Computed values

Within Boltzmann equation in the hybrid HSE06, tetragonal Eu1 F1 Mn1 Sb1 [P4/nmm, no. 129] (temperature: 300) (remark: without scattering by spins) is found to have a HSE06-BTE ⟨κ_l⟩ at 300 K of 2.87 W/m-K, a lowest directional lattice thermal conductivity at 300 K from the Boltzmann transport equation with HSE06 of 2.12 W/m-K and a ratio of κ_L along the most conductive direction to that along the least conductive at 300 K (Boltzmann transport, HSE06) of 1.53.
rhombohedral Al2 Mg3 Se6 [R-3m, no. 166] (temperature: 300, grain: 20) was studied in Boltzmann equation in the hybrid HSE06+D3 (remark: relaxed again to a volume 8% smaller than its try's), where its HSE06-BTE ⟨κ_l⟩ at 300 K equals 6.05 W/m-K, its phonon ⟨Γ/ω⟩ at 300 K (HSE06, BTE) equals 1.70 %, its relative weight of the Wigner coherence term in κ_lat at 300 K (BTE with the HSE06 hybrid functional) equals 2.98 % and its directionally averaged HSE06 κ_L at 300 K with 20 nm grains equals 2.56 W/m-K.
brannerite-type magnesium metavanadate (temperature: 300) was studied in Boltzmann equation in the hybrid HSE06 (remark: relaxed again to an a axis 7% longer than its try's), where its HSE06-BTE ⟨κ_l⟩ at 300 K equals 2.62 W/m-K, its lowest directional lattice thermal conductivity at 300 K from the Boltzmann transport equation with HSE06 equals 1.53 W/m-K, its ratio of κ_L along the most conductive direction to that along the least conductive at 300 K (Boltzmann transport, HSE06) equals 2.42, its phonon ⟨Γ/ω⟩ at 300 K (HSE06, BTE) equals 6.80 % and its relative weight of the Wigner coherence term in κ_lat at 300 K (BTE with the HSE06 hybrid functional) equals 20.00 %.
Within Boltzmann equation in the hybrid HSE06, rhombohedral Bi1 La1 O3 [R3c, no. 161] (temperature: 300) (remark: relaxed again to a c axis 6% longer than its try's) is found to have a HSE06-BTE ⟨κ_l⟩ at 300 K of 2.79 W/m-K, a lowest directional lattice thermal conductivity at 300 K from the Boltzmann transport equation with HSE06 of 2.34 W/m-K, a ratio of κ_L along the most conductive direction to that along the least conductive at 300 K (Boltzmann transport, HSE06) of 1.29, a phonon ⟨Γ/ω⟩ at 300 K (HSE06, BTE) of 3.50 % and a relative weight of the Wigner coherence term in κ_lat at 300 K (BTE with the HSE06 hybrid functional) of 10.38 %.
beta-calcium tetraborate (temperature: 300) was studied in Boltzmann equation in the hybrid HSE06, where its HSE06-BTE ⟨κ_l⟩ at 300 K equals 8.82 W/m-K, its lowest directional lattice thermal conductivity at 300 K from the Boltzmann transport equation with HSE06 equals 5.83 W/m-K, its ratio of κ_L along the most conductive direction to that along the least conductive at 300 K (Boltzmann transport, HSE06) equals 1.78, its phonon ⟨Γ/ω⟩ at 300 K (HSE06, BTE) equals 1.07 % and its relative weight of the Wigner coherence term in κ_lat at 300 K (BTE with the HSE06 hybrid functional) equals 5.69 %.
Within Boltzmann equation in the hybrid HSE06, monoclinic Ag1 Cd1 In1 Se3 [Cm, no. 8] (temperature: 300) is found to have a HSE06-BTE ⟨κ_l⟩ at 300 K of 1.94 W/m-K, a lowest directional lattice thermal conductivity at 300 K from the Boltzmann transport equation with HSE06 of 1.79 W/m-K, a ratio of κ_L along the most conductive direction to that along the least conductive at 300 K (Boltzmann transport, HSE06) of 1.17, a phonon ⟨Γ/ω⟩ at 300 K (HSE06, BTE) of 4.42 % and a relative weight of the Wigner coherence term in κ_lat at 300 K (BTE with the HSE06 hybrid functional) of 4.41 %.
kyawthuite (bismuth antimonate) (temperature: 300) was studied in Boltzmann equation in the hybrid HSE06, where its HSE06-BTE ⟨κ_l⟩ at 300 K equals 7.78 W/m-K, its lowest directional lattice thermal conductivity at 300 K from the Boltzmann transport equation with HSE06 equals 6.01 W/m-K, its ratio of κ_L along the most conductive direction to that along the least conductive at 300 K (Boltzmann transport, HSE06) equals 1.78, its phonon ⟨Γ/ω⟩ at 300 K (HSE06, BTE) equals 1.56 % and its relative weight of the Wigner coherence term in κ_lat at 300 K (BTE with the HSE06 hybrid functional) equals 3.66 %.
Within Boltzmann equation in the hybrid HSE06, Lu2UO6 [Immm] (temperature: 300) is found to have a HSE06-BTE ⟨κ_l⟩ at 300 K of 6.58 W/m-K, a lowest directional lattice thermal conductivity at 300 K from the Boltzmann transport equation with HSE06 of 6.23 W/m-K, a ratio of κ_L along the most conductive direction to that along the least conductive at 300 K (Boltzmann transport, HSE06) of 1.12, a phonon ⟨Γ/ω⟩ at 300 K (HSE06, BTE) of 3.90 % and a relative weight of the Wigner coherence term in κ_lat at 300 K (BTE with the HSE06 hybrid functional) of 12.00 %.
trigonal Ca2 In2 S5 [P-3m1, no. 164] (temperature: 300) was studied in Boltzmann equation in the hybrid HSE06+D3, where its HSE06-BTE ⟨κ_l⟩ at 300 K equals 8.16 W/m-K, its lowest directional lattice thermal conductivity at 300 K from the Boltzmann transport equation with HSE06 equals 2.18 W/m-K, its ratio of κ_L along the most conductive direction to that along the least conductive at 300 K (Boltzmann transport, HSE06) equals 5.11, its phonon ⟨Γ/ω⟩ at 300 K (HSE06, BTE) equals 1.17 % and its relative weight of the Wigner coherence term in κ_lat at 300 K (BTE with the HSE06 hybrid functional) equals 1.88 %.
orthorhombic Al1 Sb1 Te1 Zn1 [Pmn21, no. 31] (temperature: 300, grain: 20) was studied in Boltzmann equation in the hybrid HSE06, where its HSE06-BTE ⟨κ_l⟩ at 300 K equals 13.77 W/m-K, its lowest directional lattice thermal conductivity at 300 K from the Boltzmann transport equation with HSE06 equals 13.32 W/m-K, its ratio of κ_L along the most conductive direction to that along the least conductive at 300 K (Boltzmann transport, HSE06) equals 1.09, its phonon ⟨Γ/ω⟩ at 300 K (HSE06, BTE) equals 0.71 %, its relative weight of the Wigner coherence term in κ_lat at 300 K (BTE with the HSE06 hybrid functional) equals 0.32 % and its directionally averaged HSE06 κ_L at 300 K with 20 nm grains equals 2.54 W/m-K.
rhombohedral ordered MgTe0.5Se0.5 [R3m, no. 160] (temperature: 300) was studied in Boltzmann equation in the hybrid HSE06, where its HSE06-BTE ⟨κ_l⟩ at 300 K equals 12.61 W/m-K, its lowest directional lattice thermal conductivity at 300 K from the Boltzmann transport equation with HSE06 equals 10.82 W/m-K, its ratio of κ_L along the most conductive direction to that along the least conductive at 300 K (Boltzmann transport, HSE06) equals 1.25, its phonon ⟨Γ/ω⟩ at 300 K (HSE06, BTE) equals 0.87 % and its relative weight of the Wigner coherence term in κ_lat at 300 K (BTE with the HSE06 hybrid functional) equals 0.52 %.
orthorhombic indium(II) sulfide [Pnnm, no. 58] (temperature: 300) was studied in Boltzmann equation in the hybrid HSE06, where its HSE06-BTE ⟨κ_l⟩ at 300 K equals 6.60 W/m-K, its lowest directional lattice thermal conductivity at 300 K from the Boltzmann transport equation with HSE06 equals 2.83 W/m-K, its ratio of κ_L along the most conductive direction to that along the least conductive at 300 K (Boltzmann transport, HSE06) equals 3.44, its phonon ⟨Γ/ω⟩ at 300 K (HSE06, BTE) equals 1.60 % and its relative weight of the Wigner coherence term in κ_lat at 300 K (BTE with the HSE06 hybrid functional) equals 1.03 %.
Within Boltzmann equation in the hybrid HSE06+D3, 1T-HfS2 [P-3m1] (temperature: 300) is found to have a HSE06-BTE ⟨κ_l⟩ at 300 K of 14.76 W/m-K, a lowest directional lattice thermal conductivity at 300 K from the Boltzmann transport equation with HSE06 of 4.54 W/m-K, a ratio of κ_L along the most conductive direction to that along the least conductive at 300 K (Boltzmann transport, HSE06) of 4.38, a phonon ⟨Γ/ω⟩ at 300 K (HSE06, BTE) of 2.90 % and a relative weight of the Wigner coherence term in κ_lat at 300 K (BTE with the HSE06 hybrid functional) of 0.73 %.
Within Boltzmann equation in the hybrid HSE06, rhombohedral ordered Sn0.25Si0.75Te [R3m, no. 160] (temperature: 300) is found to have a HSE06-BTE ⟨κ_l⟩ at 300 K of 2.18 W/m-K, a lowest directional lattice thermal conductivity at 300 K from the Boltzmann transport equation with HSE06 of 1.87 W/m-K, a ratio of κ_L along the most conductive direction to that along the least conductive at 300 K (Boltzmann transport, HSE06) of 1.25, a phonon ⟨Γ/ω⟩ at 300 K (HSE06, BTE) of 3.27 % and a relative weight of the Wigner coherence term in κ_lat at 300 K (BTE with the HSE06 hybrid functional) of 8.04 %.
Within Boltzmann equation in the hybrid HSE06, AgGaTe2 [I-42d] (temperature: 300) is found to have a HSE06-BTE ⟨κ_l⟩ at 300 K of 2.08 W/m-K, a lowest directional lattice thermal conductivity at 300 K from the Boltzmann transport equation with HSE06 of 2.07 W/m-K, a ratio of κ_L along the most conductive direction to that along the least conductive at 300 K (Boltzmann transport, HSE06) of 1.01 and a phonon ⟨Γ/ω⟩ at 300 K (HSE06, BTE) of 2.58 %. Experiment gives it a thermal conductivity of 1 W/(m K) (chalcopyrite, 300 K).
Hf2ZrN4 [Cmcm] (temperature: 300) was studied in Boltzmann equation in the hybrid HSE06, where its HSE06-BTE ⟨κ_l⟩ at 300 K equals 12.25 W/m-K, its lowest directional lattice thermal conductivity at 300 K from the Boltzmann transport equation with HSE06 equals 8.09 W/m-K, its ratio of κ_L along the most conductive direction to that along the least conductive at 300 K (Boltzmann transport, HSE06) equals 2.36, its phonon ⟨Γ/ω⟩ at 300 K (HSE06, BTE) equals 1.71 % and its relative weight of the Wigner coherence term in κ_lat at 300 K (BTE with the HSE06 hybrid functional) equals 4.00 %.
Within Boltzmann equation in the hybrid HSE06, stannite Cu2FeSnTe4 (temperature: 300) (remark: without scattering by spins) is found to have a HSE06-BTE ⟨κ_l⟩ at 300 K of 7.64 W/m-K, a lowest directional lattice thermal conductivity at 300 K from the Boltzmann transport equation with HSE06 of 7.15 W/m-K and a ratio of κ_L along the most conductive direction to that along the least conductive at 300 K (Boltzmann transport, HSE06) of 1.10.
Within Boltzmann equation in the hybrid HSE06, orthorhombic S2 Sc2 Se1 [Fddd, no. 70] (temperature: 300) is found to have a HSE06-BTE ⟨κ_l⟩ at 300 K of 5.07 W/m-K, a smallest eigenvalue of the HSE06 κ_l tensor at 300 K of 4.86 W/m-K, a ratio of the largest to the smallest principal lattice thermal conductivity at 300 K calculated with the HSE06 hybrid functional of 1.1, a mean phonon Γ/ω (HSE06, 300 K) of 1.2 % and a relative weight of the Wigner coherence term in κ_lat at 300 K (BTE with the HSE06 hybrid functional) of 6.39 %.
monoclinic Na2 Ni3 O6 [C2/m, no. 12] (temperature: 300) was studied in Boltzmann equation in the hybrid HSE06 (remark: without scattering by spins), where its HSE06-BTE ⟨κ_l⟩ at 300 K equals 11.59 W/m-K, its lowest directional lattice thermal conductivity at 300 K from the Boltzmann transport equation with HSE06 equals 4.18 W/m-K and its ratio of κ_L along the most conductive direction to that along the least conductive at 300 K (Boltzmann transport, HSE06) equals 3.73.
Within Boltzmann equation in the hybrid HSE06+D3, trigonal Ga2 Mg2 S5 [P-3m1, no. 164] (temperature: 300) is found to have a HSE06-BTE ⟨κ_l⟩ at 300 K of 11.53 W/m-K, a lowest directional lattice thermal conductivity at 300 K from the Boltzmann transport equation with HSE06 of 2.20 W/m-K, a ratio of κ_L along the most conductive direction to that along the least conductive at 300 K (Boltzmann transport, HSE06) of 7.38, a phonon ⟨Γ/ω⟩ at 300 K (HSE06, BTE) of 1.26 % and a relative weight of the Wigner coherence term in κ_lat at 300 K (BTE with the HSE06 hybrid functional) of 1.66 %.
Within Boltzmann equation in the hybrid HSE06, orthorhombic Hg2 Mg1 Te3 [Imm2, no. 44] (temperature: 300) is found to have a HSE06-BTE ⟨κ_l⟩ at 300 K of 1.21 W/m-K, a lowest directional lattice thermal conductivity at 300 K from the Boltzmann transport equation with HSE06 of 1.03 W/m-K, a ratio of κ_L along the most conductive direction to that along the least conductive at 300 K (Boltzmann transport, HSE06) of 1.34, a phonon ⟨Γ/ω⟩ at 300 K (HSE06, BTE) of 4.90 % and a relative weight of the Wigner coherence term in κ_lat at 300 K (BTE with the HSE06 hybrid functional) of 6.00 %.
Within Boltzmann equation in the hybrid HSE06, chalcopyrite zinc silicon diarsenide (temperature: 300) is found to have a HSE06-BTE ⟨κ_l⟩ at 300 K of 21.04 W/m-K, a lowest directional lattice thermal conductivity at 300 K from the Boltzmann transport equation with HSE06 of 20.76 W/m-K, a ratio of κ_L along the most conductive direction to that along the least conductive at 300 K (Boltzmann transport, HSE06) of 1.02, a phonon ⟨Γ/ω⟩ at 300 K (HSE06, BTE) of 0.48 % and a relative weight of the Wigner coherence term in κ_lat at 300 K (BTE with the HSE06 hybrid functional) of 0.75 %. Measurements on it find a thermal conductivity of 0.14 W/(cm K), or 14 W/(m K) (300 K).
R-diniobium pentoxide (temperature: 300) was studied in Boltzmann equation in the hybrid HSE06, where its HSE06-BTE ⟨κ_l⟩ at 300 K equals 10.23 W/m-K, its lowest directional lattice thermal conductivity at 300 K from the Boltzmann transport equation with HSE06 equals 8.05 W/m-K, its ratio of κ_L along the most conductive direction to that along the least conductive at 300 K (Boltzmann transport, HSE06) equals 1.49, its phonon ⟨Γ/ω⟩ at 300 K (HSE06, BTE) equals 2.26 % and its relative weight of the Wigner coherence term in κ_lat at 300 K (BTE with the HSE06 hybrid functional) equals 3.32 %. In the lab, Nb2O5 (amorphous) shows a thermal conductivity of 1.1 W/(m K) (film, 298 K, after heating to 500 C, picosecond thermoreflectance).
Within Boltzmann equation in the hybrid HSE06, corundum-type lutetium sesquisulfide (temperature: 300) is found to have a HSE06-BTE ⟨κ_l⟩ at 300 K of 6.33 W/m-K, a lowest directional lattice thermal conductivity at 300 K from the Boltzmann transport equation with HSE06 of 5.84 W/m-K, a ratio of κ_L along the most conductive direction to that along the least conductive at 300 K (Boltzmann transport, HSE06) of 1.25, a phonon ⟨Γ/ω⟩ at 300 K (HSE06, BTE) of 1.76 % and a relative weight of the Wigner coherence term in κ_lat at 300 K (BTE with the HSE06 hybrid functional) of 2.02 %.
Within Boltzmann equation in the hybrid HSE06, orthorhombic Al1 N1 O1 Zn1 [Pmc21, no. 26] (temperature: 300) is found to have a HSE06-BTE ⟨κ_l⟩ at 300 K of 26.63 W/m-K, a lowest directional lattice thermal conductivity at 300 K from the Boltzmann transport equation with HSE06 of 23.12 W/m-K, a ratio of κ_L along the most conductive direction to that along the least conductive at 300 K (Boltzmann transport, HSE06) of 1.30, a phonon ⟨Γ/ω⟩ at 300 K (HSE06, BTE) of 1.04 % and a relative weight of the Wigner coherence term in κ_lat at 300 K (BTE with the HSE06 hybrid functional) of 0.62 %.
AgGa2AsSe2 [I-4m2] (temperature: 300) was studied in Boltzmann equation in the hybrid HSE06, where its HSE06-BTE ⟨κ_l⟩ at 300 K equals 2.56 W/m-K, its lowest directional lattice thermal conductivity at 300 K from the Boltzmann transport equation with HSE06 equals 1.45 W/m-K, its ratio of κ_L along the most conductive direction to that along the least conductive at 300 K (Boltzmann transport, HSE06) equals 2.14, its phonon ⟨Γ/ω⟩ at 300 K (HSE06, BTE) equals 2.99 % and its relative weight of the Wigner coherence term in κ_lat at 300 K (BTE with the HSE06 hybrid functional) equals 3.89 %.
Within Boltzmann equation in the hybrid HSE06, MgHgZn2S4 [I-4] (temperature: 300) is found to have a HSE06-BTE ⟨κ_l⟩ at 300 K of 4.32 W/m-K, a smallest eigenvalue of the HSE06 κ_l tensor at 300 K of 3.93 W/m-K, a ratio of κ_L along the most conductive direction to that along the least conductive at 300 K (Boltzmann transport, HSE06) of 1.15, a phonon ⟨Γ/ω⟩ at 300 K (HSE06, BTE) of 1.80 % and a relative weight of the Wigner coherence term in κ_lat at 300 K (BTE with the HSE06 hybrid functional) of 2.57 %.
Within Boltzmann equation in the hybrid HSE06, chalcopyrite CuBS2 (temperature: 300) is found to have a HSE06-BTE ⟨κ_l⟩ at 300 K of 10.84 W/m-K, a lowest directional lattice thermal conductivity at 300 K from the Boltzmann transport equation with HSE06 of 10.24 W/m-K, a ratio of κ_L along the most conductive direction to that along the least conductive at 300 K (Boltzmann transport, HSE06) of 1.18, a phonon ⟨Γ/ω⟩ at 300 K (HSE06, BTE) of 1.78 % and a relative weight of the Wigner coherence term in κ_lat at 300 K (BTE with the HSE06 hybrid functional) of 2.17 %.
Within Boltzmann equation in the hybrid HSE06, AgAlSnS4 [I-4] (temperature: 300) is found to have a HSE06-BTE ⟨κ_l⟩ at 300 K of 2.47 W/m-K, a lowest directional lattice thermal conductivity at 300 K from the Boltzmann transport equation with HSE06 of 2.46 W/m-K, a ratio of κ_L along the most conductive direction to that along the least conductive at 300 K (Boltzmann transport, HSE06) of 1.01 and a phonon ⟨Γ/ω⟩ at 300 K (HSE06, BTE) of 2.59 %.
Within Boltzmann equation in the hybrid HSE06, tetragonal Ba4 Bi2 O1 [I4mm, no. 107] (temperature: 300) is found to have a HSE06-BTE ⟨κ_l⟩ at 300 K of 1.20 W/m-K, a lowest directional lattice thermal conductivity at 300 K from the Boltzmann transport equation with HSE06 of 0.68 W/m-K, a ratio of κ_L along the most conductive direction to that along the least conductive at 300 K (Boltzmann transport, HSE06) of 2.15, a phonon ⟨Γ/ω⟩ at 300 K (HSE06, BTE) of 3.80 % and a relative weight of the Wigner coherence term in κ_lat at 300 K (BTE with the HSE06 hybrid functional) of 9.30 %.
Within Boltzmann equation in the hybrid HSE06, Ga2Al4O9 [C2/m] (temperature: 300) is found to have a HSE06-BTE ⟨κ_l⟩ at 300 K of 19.61 W/m-K, a smallest eigenvalue of the HSE06 κ_l tensor at 300 K of 17.07 W/m-K, a ratio of κ_L along the most conductive direction to that along the least conductive at 300 K (Boltzmann transport, HSE06) of 1.25, a phonon ⟨Γ/ω⟩ at 300 K (HSE06, BTE) of 0.89 % and a relative weight of the Wigner coherence term in κ_lat at 300 K (BTE with the HSE06 hybrid functional) of 3.71 %.
Within Boltzmann equation in the hybrid HSE06, zinc-blende calcium monotelluride (temperature: 300) is found to have a HSE06-BTE ⟨κ_l⟩ at 300 K of 4.40 W/m-K, a lowest directional lattice thermal conductivity at 300 K from the Boltzmann transport equation with HSE06 of 4.40 W/m-K, a ratio of κ_L along the most conductive direction to that along the least conductive at 300 K (Boltzmann transport, HSE06) of 1.00 and a phonon ⟨Γ/ω⟩ at 300 K (HSE06, BTE) of 1.46 %.